DFT results

Within r2SCAN+rVV10//rev-vdW-DF2, Hf(NH3)Br2* → Hf(NH2)Br2* + H* on Hf/N-terminated HfN(100) (remark: this method puts whole depositions too far uphill) is found to have a reaction energy relative to isolated adsorbed species, without coadsorbate interactions of -1.34 eV.